Computed values

crystal & space group & case & method & remark & result & observed \\
\hline
Ca$_{2}$Cr$_{3}$O$_{8}$ & C2/m & (110) slab, t$_{film}$ = 15.3 Å & DFT-PBEsol & - & density of states N(E) averaged over approximately E$_{F}$ ± 0.2 eV 0.437 states/eV per atom; spin polarisation of the electronic states near the Fermi level 100 %; maximum local spin moment 1.993 Bohr magnetons & - \\
CsMnCrF$_{6}$ & P312 & neutral Li interstitial (Li$_{\mathrm{i}}$), 27-site supercell & DFT (r2SCAN) & - & maximum change in position of a host atom 0.285 Å & - \\
Ca$_{8}$AuBi$_{5}$ & I-4 & - & DFT-PBEsol & - & K$_{0}$ 37 GPa & - \\
SrMoF6 & I4/m & (110) surface, 4.3 Å film & AM05 & - & workfunction 3.81 eV & - \\
SrCuGe & P4/nmm & neutral Cu monovacancy (V$_{\mathrm{Cu}}$), 24-site supercell & r2SCAN+SOC & - & density of states N(E) averaged over approximately E$_{F}$ ± 0.4 eV 0.539 states/eV per atom & - \\
In$_{2}$TeSe & Cm & 2D sheet, thickness of 2 layers & r2SCAN+D4 & - & cleavage energy E$_{cl}$ 0.30 J m-2 & - \\
Ca$_{2}$HfIr$_{3}$ & P6$_{3}$/mmc & (10-10) slab, t$_{film}$ = 14.7 Å & hybrid DFT (HSE06) & - & workfunction 3.25 eV & - \\
ZrFe$_{3}$B$_{2}$ & P6/mmm & Fe-site Cu (Cu$_{\mathrm{Fe}}$), 1 of 18 replaced & DFT-PBEsol & - & density of states N(E) averaged over approximately E$_{F}$ ± 0.4 eV 0.822 states/eV per atom; spin polarisation of the electronic states near the Fermi level -31.54 %; total magnetic moment per cell 11.12 Bohr magnetons; maximum local spin moment 0.945 Bohr magnetons & - \\
CdZn$_{4}$S$_{2}$Te$_{3}$ & Cm & (010) slab, t$_{film}$ = 8.3 Å & HISS & - & computed min. direct gap 3.157 eV & - \\
Ruddlesden-Popper Ba$_{2}$ZrO$_{4}$ & I4/mmm & O-site Ge (Ge$_{\mathrm{O}}$) (next to 1 Zr), 1 of 20 replaced & r2SCAN+rVV10 & - & total magnetic moment per cell 2 Bohr magnetons; maximum local spin moment 0.881 Bohr magnetons & - \\
V4N2PAs & P-6m2 & Cl substituting for N, 1 in 8 & HSEsol & - & density of states N(E) averaged over approximately E$_{F}$ ± 0.4 eV 0.390 states/eV per atom & - \\
ZnSe & R3m & (11-20) surface, 10.0 Å film & DFT-PBEsol & - & computed min. direct gap 1.901 eV & bulk ZnSe (F-43m): band gap = 2.67 eV (300 K, direct) \\
Hf$_{3}$O & P6$_{3}$22 & (11-20) slab, t$_{film}$ = 5.5 Å & DFT (r2SCAN) & - & γ$_{surf}$ 2.45 J m-2 & - \\
rhombohedral silver fulminate (AgNCO) & - & O-site P (P$_{\mathrm{O}}$), 1 of 6 replaced & hybrid DFT (HSE06) & - & computed largest E$_{g}$ near the Fermi energy 1.841 eV; computed energy gap between occupied and unoccupied states 0.000 eV & - \\
Y5Rh2Pt & Fmmm & neutral Pt vacancy, 32-atom cell, from the pure elements & PET-MAD-S 1.6 (machine-learned potential) & doubtful: it relaxed to a cell whose proportions differ from the given one's by over 8% & energy of formation 3.04 eV & - \\
Ti$_{2}$Pt$_{9}$Zn & P4/mmm & neutral Pt monovacancy (V$_{\mathrm{Pt}}$) (site 2 of 4), 24-site supercell & DFT (r2SCAN) & - & average outward movement of the atoms coordinating the defect site -0.033 Å; maximum change in position of a host atom 0.057 Å & - \\
Fe$_{8}$Co$_{6}$MnNi & Fmmm & - & MACE-MPA-0 (machine-learned potential) & - & average volume per atom 11.6 Å^3/atom & - \\
InGaBAs$_{3}$ & Imm2 & In-site Sn (Sn$_{\mathrm{In}}$), 1 of 5 replaced & hybrid DFT (HSE06) & doubtful: it includes the strain energy of another functional's geometry & energy of substitution 1.24 eV & - \\
MgHf2Pd9 & P4/mmm & Li substituting for Pd (site 2 of 4), 1 in 18 & DFT (r2SCAN) & - & lattice parameter a 3.952 Å; unit cell dimension c 11.99 Å; mean distance between the dopant and its 12 nearest neighbours 2.821 Å; ΔV$_{atom}$/V$_{atom}$ -0.122 % & - \\
SrPd$_{2}$In & R-3m & neutral Pd monovacancy (V$_{\mathrm{Pd}}$), pure-element reservoirs, 32-atom supercell & DFT-PBEsol & doubtful & energy of formation 1.00 eV & - \\
Pt$_{2}$Al$_{3}$ & P-3m1 & Pt-site Na (Na$_{\mathrm{Pt}}$), 1 of 18 replaced & DFT (r2SCAN) & - & density of states N(E) averaged over approximately E$_{F}$ ± 0.4 eV 0.185 states/eV per atom & - \\
AgCa$_{2}$N(1 1 0) slab & Cmcm & d$_{slab}$ = 10.4 Å & hybrid DFT (HSE06) & - & computed energy band gap 0.00 eV & - \\
Na2ScSbTe4 & P2/m & neutral Na vacancy (site 1 of 2), 32-atom cell, from the pure elements & SCAN+rVV10 & doubtful: it includes the strain energy of another functional's geometry & energy of formation 2.25 eV & - \\
Ta2VO6 & P42/mnm & P substituting for O (site 2 of 2), 1 in 24 & HISS & not the ground state; doubtful & computed largest E$_{g}$ near the Fermi energy 1.490 eV & - \\
In$_{2}$Ga$_{2}$PSb$_{3}$ & Amm2 & neutral antisite P on the Ga sublattice (P$_{\mathrm{Ga}}$) (next to 4 Sb), pure-element reservoirs, 32-atom supercell & DFT-PBEsol & - & energy of formation 1.43 eV & - \\
AgGa2AsSeS & C2221 & - & DFT-PBEsol & - & avg. distance from S to its 4 NNs 2.405 Å & - \\
HfNbRh6 & P4/mmm & - & HISS & - & density of states N(E) averaged over approximately E$_{F}$ ± 0.4 eV 0.400 states/eV per atom & - \\
Au6GeBi2 & P-3m1 & - & PET-OMat-S (machine-learned potential) & doubtful: it relaxed to a cell whose proportions differ from the given one's by over 8% & K$_{0}$ 97 GPa & - \\
Au$_{2}$GaSb & I-42d & (110) slab, t$_{film}$ = 11.2 Å & HISS & doubtful: it includes the strain energy of another functional's geometry & γ$_{surf}$ 0.46 J m-2 & - \\
Pt2CoNi4Al7 & Pm & - & BEEF-vdW & - & average volume per atom 12.9 Å^3/atom & - \\
Ba$_{2}$As & Fm-3m & neutral Ba monovacancy (V$_{\mathrm{Ba}}$), 24-site supercell & r2SCAN+SOC & - & density of states N(E) averaged over approximately E$_{F}$ ± 0.4 eV 0.601 states/eV per atom & - \\
ordered SnSe$_{0.5}$S$_{0.5}$Te & Pm, No. 6 & - & hybrid DFT (HSE06) & - & computed energy band gap 0.00 eV & - \\